Simulation summary

| Crystal | Symmetry | System | Functional | Remark | Result | experimental value |
|---|---|---|---|---|---|---|
| W2SnTe4Se2 | - | sheet | r2SCAN meta-GGA | doubtful | density of electronic states g(E) within roughly 0.4 eV on either side of the Fermi level 0.359 states/eV per atom | - |
| Co$_{5}$WTi$_{6}$ | Immm, No. 71 | - | DFT (PBEsol) | - | density of electronic states g(E) within roughly 0.4 eV on either side of the Fermi level 0.910 states/eV per atom; spin polarization near E$_{F}$ 11.34 %; largest on-site spin moment 0.611 Bohr magnetons | - |
| Pd$_{6}$ScMg | P4/mmm, No. 123 | - | r²SCAN+SOC | - | density of electronic states g(E) within roughly 0.4 eV on either side of the Fermi level 0.788 states/eV per atom | - |
| AlNb$_{4}$C$_{3}$ MAX phase | - | Cd replacing Nb (3-fold site), 4.17% Cd | HSE06 hybrid DFT | - | density of electronic states g(E) within roughly 0.4 eV on either side of the Fermi level 0.216 states/eV per atom | - |
| TcSrO$_{3}$ | Imma, No. 74 | neutral O vacancy (5-fold site), 30-atom cell | HSE06 hybrid DFT | - | density of electronic states g(E) within roughly 0.4 eV on either side of the Fermi level 0.339 states/eV per atom | - |
| Ru$_{6}$WV | P$\bar{6}$m2, No. 187 | neutral antisite W on the Ru sublattice (site 2 of 2), 24-atom cell | DFT-LDA | - | density of electronic states g(E) within roughly 0.4 eV on either side of the Fermi level 1.005 states/eV per atom | - |
| AuCo$_{2}$Zr$_{2}$ | P4/mbm, No. 127 | neutral antisite Co on the Zr sublattice, 30-atom cell | HSE06 hybrid DFT | doubtful: the cells may be in different spin or electronic states, so their differences needn't come from the stated change | density of electronic states g(E) within roughly 0.4 eV on either side of the Fermi level 0.408 states/eV per atom; total spin magnetic moment of the cell 13.15 Bohr magnetons | - |
| PtIr$_{5}$Hf$_{2}$ | Pbam, No. 55 | neutral Ir vacancy (site 3 of 3), 32-atom cell | r2SCAN meta-GGA | - | density of electronic states g(E) within roughly 0.4 eV on either side of the Fermi level 0.621 states/eV per atom | - |
| L21 GaMnCo$_{2}$ | - | - | DFT (PBEsol) | - | density of electronic states g(E) within roughly 0.4 eV on either side of the Fermi level 0.705 states/eV per atom; spin polarization near E$_{F}$ 59.16 %; largest on-site spin moment 2.660 Bohr magnetons | ordered moment 3 μB (L21, for Mn) |
| Ni$_{2}$MnPt$_{6}$Fe$_{3}$ | C2/m, No. 12 | - | r2SCAN meta-GGA | not the ground state | density of electronic states g(E) within roughly 0.4 eV on either side of the Fermi level 0.646 states/eV per atom; spin polarization near E$_{F}$ -58.29 %; modulus of rigidity (Hill average) 89.57 GPa; polycrystalline Young's modulus (Hill) 236.1 GPa; largest on-site spin moment 4.045 Bohr magnetons; enthalpy of mixing ΔH$_{mix}$ from the P4/mmm end members FePt$_{2}$Ni and FePt$_{2}$Mn 12.54 meV atom⁻¹ | - |
| W$_{3}$TaS$_{2}$Se$_{6}$ | P$\bar{6}$m2, No. 187 | neutral interstitial S, 48-atom cell | optPBE-vdW | - | density of electronic states g(E) within roughly 0.4 eV on either side of the Fermi level 0.193 states/eV per atom | - |
| WPtAg | P4/nmm | - | r2SCAN meta-GGA | - | density of electronic states g(E) within roughly 0.4 eV on either side of the Fermi level 0.405 states/eV per atom | - |
| ordered Nb$_{3}$Mo$_{0.75}$W$_{0.25}$ | I4/mmm, No. 139 | - | r2SCAN meta-GGA | - | density of electronic states g(E) within roughly 0.4 eV on either side of the Fermi level 1.091 states/eV per atom; enthalpy of mixing ΔH$_{mix}$ from the P4/mmm end members Nb$_{3}$Mo and Nb$_{3}$W -0.504 meV atom⁻¹ | - |
| beta-cobalt monoaluminide | - | Ir replacing Al, 1 in 16 | HSE12s | - | density of electronic states g(E) within roughly 0.4 eV on either side of the Fermi level 0.261 states/eV per atom | - |
| Ga$_{3}$V | I4/mmm, No. 139 | Sn replacing Ga (site 2 of 2), 1 in 27 | DFT (PBEsol) | - | density of electronic states g(E) within roughly 0.4 eV on either side of the Fermi level 0.423 states/eV per atom | - |
| CeZn5 | P6/mmm | - | DFT (PBEsol) | - | density of electronic states g(E) within roughly 0.4 eV on either side of the Fermi level 1.636 states/eV per atom; largest on-site spin moment 0.511 Bohr magnetons | - |
| Pt2BiSb | P-6m2 | - | DFT (PBEsol) | - | density of electronic states g(E) within roughly 0.4 eV on either side of the Fermi level 0.491 states/eV per atom | - |
| Co$_{3}$Rh | P6$_{3}$/mmc, No. 194 | neutral interstitial C atom, 24-atom cell | DFT (PBEsol) | - | density of electronic states g(E) within roughly 0.4 eV on either side of the Fermi level 1.137 states/eV per atom; spin polarization near E$_{F}$ -17.61 %; largest on-site spin moment 1.715 Bohr magnetons | - |
| MgSc3S | Pm-3m | Mn substituting for Mg, 1 in 8 | HSE06 hybrid DFT | doubtful | density of electronic states g(E) within roughly 0.4 eV on either side of the Fermi level 0.569 states/eV per atom; spin polarization near E$_{F}$ 2.16 %; total spin magnetic moment of the cell 2.515 Bohr magnetons; largest on-site spin moment 4.880 Bohr magnetons | - |
| Hf$_{3}$O | P6$_{3}$22, No. 182 | F replacing O, 1 in 6 | HSE06 hybrid DFT | - | density of electronic states g(E) within roughly 0.4 eV on either side of the Fermi level 0.386 states/eV per atom | - |
| In$_{3}$Hf$_{10}$Sb$_{3}$ | P$\bar{6}$2m, No. 189 | neutral interstitial O atom, 32-atom cell | DFT (PBEsol) | - | density of electronic states g(E) within roughly 0.4 eV on either side of the Fermi level 0.588 states/eV per atom | - |
| AgAu$_{4}$ | I4/mmm, No. 139 | Mg replacing Ag, 1 in 5 | r²SCAN+SOC | - | density of electronic states g(E) within roughly 0.4 eV on either side of the Fermi level 0.259 states/eV per atom | - |
| Fe$_{6}$MgP$_{4}$ | P$\bar{6}$m2, No. 187 | Zn replacing Fe (11-fold site), 16.7% Zn | r2SCAN meta-GGA | doubtful | density of electronic states g(E) within roughly 0.4 eV on either side of the Fermi level 0.463 states/eV per atom; spin polarization near E$_{F}$ -34.28 %; total spin magnetic moment of the cell 3.416 Bohr magnetons; largest on-site spin moment 1.532 Bohr magnetons | - |
| Zr2Co3Si4 | P21/c | Ta substituting for Zr, 1 in 8 | SOGGA | - | density of electronic states g(E) within roughly 0.4 eV on either side of the Fermi level 0.542 states/eV per atom | - |